First-principles data

formula & case & method & remark & result \\
\hline
a shorted capacitor of wurtzite AlN (0001) between Pt(111) electrodes & 8 cation planes thick, fcc Pt strained to fit the film, single domain, with 1/3 F added for each outermost cation at its top interface, polarized away from the top interface, planes counted from the interface that the polarization points away from & r²SCAN+rVV10 & not checked against measurements; an interface reacted & out-of-plane polar cation–anion displacement in cation layer 7 0.59 Å; out-of-plane polar cation–anion displacement in cation layer 8 0.63 Å \\
Mo(111)/w-Al₀.₈₆B₀.₁₄N(0001)/Mo(111) capacitor in short circuit & 8 cation planes thick, ordered alloy with zigzag chains of the rarer cation, bcc Mo strained to fit the film, abrupt single-domain model, planes counted from the interface that the polarization points away from & r²SCAN+rVV10 & not checked against measurements & out-of-plane polar cation–anion displacement in cation layer 7 0.55 Å; out-of-plane polar cation–anion displacement in cation layer 8 0.59 Å \\
(0001)-oriented wurtzite Al₀.₆₇Sc₀.₃₃N between short-circuited titanium-terminated TiN(111) electrodes & 8 cation planes thick, ordered alloy with zigzag chains of the rarer cation, rock-salt TiN strained to fit the film, abrupt single-domain model, with Nb in place of the metal of the electrode's first plane at its top interface, polarized toward the top interface, planes counted from the interface that the polarization points away from & r²SCAN+rVV10 & not checked against measurements; the electrode is strained by up to 5.6% & out-of-plane polar cation–anion displacement in cation layer 7 0.53 Å; out-of-plane polar cation–anion displacement in cation layer 8 0.57 Å \\
a shorted capacitor of wurtzite ZnO (0001) between NiAl(110) electrodes & 8 cation planes thick, CsCl-type NiAl strained to fit the film, abrupt single-domain model, planes counted from the interface that the polarization points away from & r²SCAN+rVV10 & not checked against measurements & out-of-plane polar cation–anion displacement in cation layer 7 0.65 Å; out-of-plane polar cation–anion displacement in cation layer 8 0.72 Å \\
a shorted capacitor of wurtzite Al0.75Y0.25N (0001) between Zr-ended ZrB2(0001) electrodes & 8 cation planes thick, ordered alloy with zigzag chains of the rarer cation, AlB2-type ZrB2 strained to fit the film, abrupt single-domain model, planes counted from the interface that the polarization points away from & r²SCAN+rVV10 & not checked against measurements; the electrode is strained by up to 5.6% & out-of-plane polar cation–anion displacement in cation layer 7 0.63 Å; out-of-plane polar cation–anion displacement in cation layer 8 0.61 Å \\
a shorted capacitor of polar (Pca21) Hf0.5Zr0.5O2 (001) between O-ended IrO2(100) electrodes & 8 cation planes thick, ordered alloy, rutile IrO2 strained to fit the film, abrupt single-domain model, polarization counted from cubic fluorite, with 1/2 O added and 1/2 H added for each outermost cation at its top interface, polarized away from the top interface, planes counted from the interface that the polarization points away from & r²SCAN+rVV10 & not checked against measurements & out-of-plane polar cation–anion displacement in cation layer 7 0.17 Å \\
a shorted capacitor of tetragonal (P4mm) BaTiO3 (001) between Pt(001) electrodes & 17 cation planes thick, ending in BaO, at -3% biaxial strain, fcc Pt strained to fit the film, abrupt single-domain model, planes counted from the interface that the polarization points away from & r²SCAN+rVV10 & not checked against measurements & out-of-plane polar cation–anion displacement in cation layer 7 0.26 Å; out-of-plane polar cation–anion displacement in cation layer 8 0.25 Å; out-of-plane polar cation–anion displacement in cation layer 9 0.26 Å; out-of-plane polar cation–anion displacement in cation layer 10 0.25 Å; out-of-plane polar cation–anion displacement in cation layer 11 0.27 Å; out-of-plane polar cation–anion displacement in cation layer 12 0.25 Å \\
shorted capacitor of tetragonal (P4mm) BaTiO3 (001) on SrO-ended SrRuO3(001) and under TiN(001) & 17 cation planes thick, ending in TiO2, cubic perovskite SrRuO3 and rock-salt TiN strained to fit the film, abrupt single-domain model, polarized away from the top interface, reached by spontaneous reversal from the opposite polarity, planes counted from the interface that the polarization points away from & r²SCAN+rVV10 & not checked against measurements; the top electrode is strained by up to 6.1% & out-of-plane polar cation–anion displacement in cation layer 7 0.15 Å; out-of-plane polar cation–anion displacement in cation layer 8 0.13 Å; out-of-plane polar cation–anion displacement in cation layer 9 0.14 Å; out-of-plane polar cation–anion displacement in cation layer 10 0.13 Å; out-of-plane polar cation–anion displacement in cation layer 11 0.14 Å; out-of-plane polar cation–anion displacement in cation layer 12 0.13 Å \\
(0001)-oriented wurtzite AlN between short-circuited titanium-terminated TiN(111) electrodes & 8 cation planes thick, rock-salt TiN strained to fit the film, abrupt single-domain model, with 1 N added for each outermost cation at its top interface, polarized away from the top interface, planes counted from the interface that the polarization points away from & r²SCAN+rVV10 & not checked against measurements; an electrode reconstructed & out-of-plane polar cation–anion displacement in cation layer 7 0.57 Å; out-of-plane polar cation–anion displacement in cation layer 8 0.61 Å \\